Calculated properties

hydroxylated (0001) slab of wurtzite ZnO (bridging OH: 5.6 nm⁻²), surface Zn atom (bonded to 3 O, and to O of the adsorbate; 1.4 Å below the adsorbate-free surface's top heavy atom; one of 2 alike) beside intact adsorbed Mo(CO)6, adsorbed at an areal density of 0.92/nm²
functional: r2SCAN+rVV10
remark: the slab has an unscreened polarization field; a bond of the surface opens
shortest Zn–O bond length: 1.94 Å
Zn-O bond length (max): 1.98 Å
Zn–O bond length to the adsorbate: 2.07 Å

zinc-blende GaP (F-43m), Mg on Ga's site next to interstitial H, charge -1, spin 1/2, about Cs symmetry, nucleus: P with 4 Ga at 2.35 to 2.37 Å, 2.37 Å from the atom with the most spin
functional: HSE06
remark: this charge is never the stable one
N↑ − N↓ in the atom's Voronoi cell: 0.065 electrons
integrated s spin density inside the atomic PAW sphere: 0.008 electrons
integrated p spin density inside the atomic PAW sphere: 0.023 electrons
d-orbital spin population in the atom's PAW sphere: 0.004 electrons

low-density amorphous InGaZnO₄ (5.53 g/cm³), Zn atom (bonded to 4 O; 3.29 Å from the defect) at an O vacancy with one H 2.7 Å away (charge -1; as H on metal; the missing O was bonded to 1 Ga and 2 Zn; the metals nearest to the vacant site are Ga at 1.4 Å, Zn at 1.8 Å, Ga at 2.9 Å, Zn at 3.4 Å and Ga at 3.7 Å)
functional: HSE06 on r2SCAN geometries
remark: such values missed their lab check; a learned potential made the glass; metals trap two of the electrons, and in HSE06 such forms are almost never as stable as charge +1
⁶⁷Zn NMR quadrupolar coupling parameter C_Q: 29.4 MHz

amorphous indium gallium zinc oxide with an atomic ratio of In:Ga:Zn = 3:1:1, O atom (bonded to 3 In and 1 Zn; 3.06 Å from the defect) at an O vacancy holding two H (charge 0; as two H on metals; the missing O was bonded to 2 In and 1 Ga; nearest metals In at 1.8 Å, Ga at 2.0 Å, In at 2.9 Å, Zn at 3.1 Å and In at 3.3 Å)
functional: HSE06 on r2SCAN geometries
remark: such values missed their lab check; a learned potential made the glass; includes a lasting rearrangement of the glass
¹⁷O C_Q: 2.68 MHz

reactant complex of the gas-phase ligand exchange SiH(N(CH3)2)3 + Al(CH3)3 → SiH(CH3)(N(CH3)2)2 + Al(N(CH3)2)(CH3)2, multiplicity: singlet
functional: PW6B95-D3(BJ)//ωB97X-D3(BJ)
remark: not checked against measurements
enthalpy change from the free reactants at 298 K: -85.1 kJ/mol

an SnS-type monolayer of SnGeTe2 (Ge and Te above, Sn and Te below), in a form with the polar displacement along the diagonal, on its own relaxed lattice
functional: PBEsol
remark: not checked against measurements
total-energy difference E − E(polar): 4.94 meV per 4-atom cell

monolayer Pb₂SeTe in the SnS structure, Pb and Se on top, Pb and Te at the bottom, uniform polarization reversal at fixed lattice, at the transition state
functional: r2SCAN+rVV10
remark: not checked against measurements
minimum bond length d(Pb–Se) for Pb in 5-fold coordination: 2.80 Å
largest Pb–Se interatomic distance for Pb with 5 neighbours: 3.41 Å
minimum bond length d(Pb–Te) for Pb in 5-fold coordination: 3.00 Å
largest Pb–Te interatomic distance for Pb with 5 neighbours: 3.24 Å

Rh(CH₂CHCH₂)(CO)₂(ads) → Rh(CH₂CCH₂)(CO)₂(ads) + H(ads) on Si-terminated RhSi(011), MnP structure with axes b < a < c, at an I precoverage of 7.6 nm⁻², lateral cell area: 1.58 nm²
functional: harmonic transition-state theory on r2SCAN+rVV10//rev-vdW-DF2
remark: the same calculation in rev-vdW-DF2 missed its lab check on clean surfaces' barriers; an adsorbed state may be short-lived; may be too fast, as any rise to the separated fragments isn't counted
log10 kf(200 °C) in s⁻¹: -18.7
log10 kf(300 °C) in s⁻¹: -13.2
log10 kf(400 °C) in s⁻¹: -9.3

monoclinic HfO2 (P21/c), W on Hf's site next to a vacancy of O, charge -2, spin 1, on the O site with 3 Hf at a mean 2.08 Å, about C1 symmetry, nucleus: Hf with 6 O at 2.06 to 2.38 Å and 1 W at 2.75 Å, 2.75 Å from the atom with the most spin
functional: PBEsol on HSE06 geometries
remark: the ground state is unsure
N↑ − N↓ in the atom's Voronoi cell: 0.054 electrons

monoclinic ZrO₂, Ga substituting for Zr (Ga_Zr), spin magnetic moments of 2 and 1 μB in charge states +1 and 0, respectively, metastable in charge state 0
functional: DD-r2SCAN + one-dimensional multiphonon theory with HSE06 coupling
remark: the same atoms are lower as another defect; the host also self-traps holes; from an extrapolated curve; near or past the s-wave limit, so it only shows fast capture; such values missed their lab check badly, and real capture can be far faster
direct MPE hole capture cross section at room temperature (initial charge 0): 3.8e-14 cm²

SiHCl* on TiSi₂(131) (C54 phase, Si/Ti termination, cell with a < b < c)
functional: optB88-vdW//rev-vdW-DF2
remark: the same calculation in rev-vdW-DF2 missed its lab check
formation energy E_f with respect to gaseous SiH₄, HCl and H₂: -2.31 eV

hydroxylated cubic bixbyite In₂O₃(111) (3.4 bridging OH/nm²), C atom (in C5HF6O2; bonded to O and 2 C; one of 2 alike) of reacted hexafluoroacetylacetone (enol) (split into C5HF6O2 (on In) and H (on O)), adsorbed at an areal density of 0.56/nm²
functional: r2SCAN+rVV10
remark: other products may be lower
carbon–oxygen bond length: 1.26 Å
length of the shortest carbon–carbon bond: 1.39 Å
maximum C–C bond length: 1.54 Å
z − z(top heavy atom of the adsorbate-free surface): 1.3 Å

V_O–2H complex near the Al₂O₃/cation-terminated In₀.₅Ga₀.₅As(001) interface, distance into In₀.₅Ga₀.₅As from interface 1: 0.1 Å (upper cation-terminated (001) face of In₀.₅Ga₀.₅As, Al₂O₃ overlayer)
functional: r2SCAN
remark: one site in one model; not checked against measurements
binding energy (positive if bound) relative to 2 separate atoms of interstitial H 4.4 Å into the amorphous Al2O3 (Fermi level at the VBM of In0.5Ga0.5As): -2.32 eV
binding energy (positive if bound) relative to 2 separate atoms of interstitial H 4.4 Å into the amorphous Al2O3 (Fermi level at mid-gap of In0.5Ga0.5As): -2.32 eV
binding energy (positive if bound) relative to 2 separate atoms of interstitial H 4.4 Å into the amorphous Al2O3 (Fermi level at the CBM of In0.5Ga0.5As): -2.29 eV

HfZrO4 (Pc), Mg on Hf's site next to interstitial H, net spin 1 μB at charge -2 and 0 μB at charge -3
functional: HSE06
remark: one charge is never the lowest (negative U); the pair isn't bound at some charges; from an extrapolated curve; such values missed their lab check
relaxation energy in charge state -3, from the equilibrium geometry of charge state -2: 3.05 eV

SiO₂ (P3₁21), (011̄2) slab, α-quartz structure, 16.0 Å slab, relaxed in the 1×1 cell, cut between atomic planes 0.23 Å apart, with O outermost on one side and Si on the other, on the side cut with Si outermost, for the O atom 0.79 Å below the outermost atom
functional: r2SCAN
remark: a lower magnetic state may have been missed; may depend on the slab's thickness; the slab may have begun to change phase, so it may depend on the thickness; the clean faces are a reconstruction, which may need heat to form; the indices depend on the axes' setting, which may be turned 180° about c from the usual one
outward relaxation relative to the bulk-terminated position: -0.10 Å
in-plane displacement from the bulk position: 1.00 Å
Bader charge: -1.63 e
shortest oxygen-silicon distance: 1.665 Å

H₂O on Al/Rh-terminated RhAl(110) in the presence of preadsorbed Al(CH₃) (6.9 × 10¹⁴ cm⁻²), lateral cell area: 1.01 nm²
functional: rev-vdW-DF2
remark: this method missed its lab check on clean surfaces; it binds differently on the clean surface
ΔE_ads relative to the clean surface (positive = weaker adsorption): 0.38 eV

the transition state of the gas-phase protolysis Ni(CH2CHCH2)Cp + CH3C(O)OH → Ni(CH3C(O)O)Cp + CH3CHCH2, triplet path
functional: ωB97X-D3(BJ)
length of the forming H–C bond: 1.49 Å
Mayer bond order of the forming H-C bond: 0.43

ZrSiO₄ (I4₁/amd), F-H pair (F_O–Hᵢ), charge +1, spin 1/2, about C1 symmetry, nucleus: O with 1 Si at 1.61 Å and 2 Zr at 2.20 to 2.23 Å, 2.2 Å from the atom with the most spin
functional: PBEsol on HSE06 geometries
remark: this charge is never the stable one
¹⁷O isotropic hyperfine coupling constant: 2.48 MHz
electron–nuclear dipolar coupling constant T for ¹⁷O (A∥ = A_iso + 2T): -1.68 MHz
N↑ − N↓ in the atom's Voronoi cell: 0.034 electrons

InGaZnO4 (R3m) with Ta on 11.1% of the Zn sites (1.4×10²¹ cm⁻³), crystal with Ga and Zn in separate layers, periodic array of neutral dopants, at the undoped r2SCAN lattice, site symmetry m, no spin-orbit coupling
functional: r2SCAN
remark: not checked against measurements; another form is close in energy, and other methods may prefer it
supercell magnetic moment per dopant atom: 1.04 μB
local magnetization on Ta: 0.70 μB
magnetic moment on the neighbours of Ta: 0.02 μB

solid Zn2(C7H14NS2)4 (C7H14NS2 has SMILES CCCCN(CC)C(=S)[S-]), molecular crystal, space group Pbca, 4 formula units per primitive cell, an ordered model of a disordered crystal
functional: rev-vdW-DF2
mean r(Zn–S): 2.369 Å
shortest S···H contact between neighbouring molecules: 2.57 Å
shortest C···H contact between neighbouring molecules: 2.73 Å
closest approach of hydrogen atoms in different molecules: 2.18 Å
shortest Zn···C contact between neighbouring molecules: 3.96 Å

p(2×1)-O/Mo(110) with O at 0.5 ML in 3-fold hollow sites, one impact of a neutral 50 eV Ar atom, incident at 30° from the normal, on a line that passes 0.18 Å from Mo at the top and 1.82 Å from O 1.1 Å above the top, slab at 0 K, depths below the host's highest atom, negative above it
functional: r2SCAN molecular dynamics
remark: one trajectory, not a mean
distance from the impinging particle to its closest neighbor after 0.8 fs of simulation time: 3.51 Å
distance from the impinging particle to its closest neighbor after 5 fs of simulation time: 3.25 Å
distance from the impinging particle to its closest neighbor after 9.2 fs of simulation time: 3.11 Å
distance from the impinging particle to its closest neighbor after 13.4 fs of simulation time: 2.74 Å
distance from the impinging particle to its closest neighbor after 17.6 fs of simulation time: 2.10 Å
distance from the impinging particle to its closest neighbor after 22.8 fs of simulation time: 1.45 Å

SiH₃CH₃ adsorbed on Si-terminated PtSi(011) (axes b < a < c) precovered with 6.3 Cl per nm², lateral cell area: 1.58 nm²
functional: RPBE//rev-vdW-DF2
remark: the same calculation in rev-vdW-DF2 missed its lab check on clean surfaces; the surface itself rearranges
chemisorption or physisorption energy (negative if bound): 0.22 eV
ΔE_ads relative to the clean surface (positive = weaker adsorption): 0.05 eV

amorphous indium gallium zinc oxide with an atomic ratio of In:Ga:Zn = 1:3:2, O atom (bonded to 2 Ga and 1 Zn; 2.68 Å from the defect) at an O vacancy holding two H (charge +2; as one H on metal and a hydroxyl; the missing O was bonded to 2 Ga and 2 Zn; nearest metals Zn at 1.5 Å, Ga at 1.9 Å, Zn at 2.2 Å, Ga at 2.3 Å and Ga at 3.3 Å)
functional: r2SCAN
remark: not checked against measurements; a learned potential made the glass; without the cell's charged background, about 0.2 eV higher per unit of positive charge; with the core hole its sign may differ
initial-state chemical shift of the O 1s binding energy from its mean in the defect-free film: -0.09 eV
initial-state contribution to the O 1s binding energy shift, referenced to the same atom with no defect present: -0.21 eV

In-Zn-O in the amorphous phase (In:Zn at. ratio 2:1), In atom (bonded to 6 O; 3.02 Å from the defect) at interstitial H (charge +1; as a hydroxyl; nearest metals In at 2.6 Å, In at 2.7 Å, In at 2.8 Å, In at 2.9 Å and In at 3.0 Å)
functional: r2SCAN
remark: not checked against measurements; a learned potential made the glass; without the cell's charged background, about 0.2 eV higher per unit of positive charge; with the core hole its sign may differ
initial-state chemical shift of the In 1s binding energy from its mean in the defect-free film: -0.03 eV
initial-state contribution to the In 1s binding energy shift, referenced to the same atom with no defect present: 0.14 eV